DFT results

[r²SCAN+rVV10] KLiIrBr6 (space group P-31c): formation energy = -0.94 eV/atom